Task: estimate the PBEsol result for the neutral point defect V$_\text{Zn}$ (site 3 of 3) in Zn$_{12}$In in No. 12 (26-atom host supercell).
Answer: density of states within about 0.4 eV of the Fermi level 0.335 states/eV per atom

Task: estimate the PBEsol result for SrAu$_{3}$Si$_{2}$ in No. 12.
Answer: bulk modulus 94 GPa

Task: estimate the HSE06 result for a BaZnO$_{2}$(100) slab in No. 33 (thickness t = 9.5 Å).
Answer: calculated band gap 2.7 eV

Q: What does SOGGA give for a neutral Pd vacancy (site 2 of 5) in HfMnPd14 in P4/mmm (32-atom cell, from the pure elements) (remark: doubtful: it includes the strain energy of another functional's geometry)?
A: The defect formation energy is 1.5 eV.

Task: estimate the r2SCAN result for SrCa2Ga in P4/mmm.
Answer: density of states within about 0.2 eV of the Fermi level 0.889 states/eV per atom and mean Fermi velocity 3.859 10⁵ m/s

Task: estimate the r2SCAN result for an AgCuAl(010) slab in No. 11 (thickness t = 11.0 Å) (remark: doubtful).
Answer: work function 4.7 eV

Q: What does HSE06 give for a TaMnPt$_{2}$(100) slab in No. 139 (thickness t = 7.7 Å)?
A: The calculated band gap is 0.0 eV.

Task: estimate the LDA result for MgCo in No. 227.
Answer: density of states within about 0.4 eV of the Fermi level 1.105 states/eV per atom, spin polarisation near the Fermi level -37.46 % and largest spin moment on one atom 1.334 μB

Task: estimate the r2SCAN result for the neutral point defect V$_\text{Al}$ in Sr$_{2}$AlNbO$_{6}$ in No. 87 (40-atom host supercell) (remark: doubtful: the moment doesn't fit the electron count, so bands are partly filled on this k-mesh).
Answer: net spin moment of the cell 2.635 μB and largest spin moment on one atom 0.357 μB

Q: What does HSEsol give for the neutral point defect V$_\text{Co}$ in LaIrCoSi$_{2}$ in No. 119 (25-atom host supercell)?
A: The density of states within about 0.4 eV of the Fermi level is 0.313 states/eV per atom.

Task: estimate the rev-vdW-DF2 result for a free-standing 2D crystal of CoSI in No. 12 (1-layer slab).
Answer: electron affinity 4.7 eV

Q: What does HSE06+D3 give for a free-standing 2D crystal of Hf$_{3}$Ti$_{2}$Se$_{10}$ in No. 12 (1-layer slab)?
A: The calculated band gap is 0.7 eV.

Task: estimate the r2SCAN result for the point defect Al$_\text{Ag}$ in φ-AgIn$_{2}$ (1/8 substitution).
Answer: mean distance from the doped site to its 10 nearest neighbours 2.940 Å and change in volume per atom -0.068 %

Q: What does r2SCAN give for Cu$_{21}$Si$_{2}$Ge in No. 71?
A: The density is 8.708 g/cm³, the mean distance to the nearest neighbour is 2.520 Å, the lattice constant a is 5.081 Å, the lattice constant b is 7.205 Å, the lattice constant c is 15.24 Å and the mean distance from Si to its 12 nearest neighbours is 2.529 Å.

Task: estimate the vdW-DF3-opt1 result for a Pd$_{2}$InSb(100) slab in No. 14 (thickness t = 7.9 Å) (remark: doubtful).
Answer: density of states within about 0.2 eV of the Fermi level 0.456 states/eV per atom

Task: estimate the r2SCAN result for a K$_{2}$NaZnF$_{6}$(110) slab in No. 225 (thickness t = 11.7 Å).
Answer: work function 7.8 eV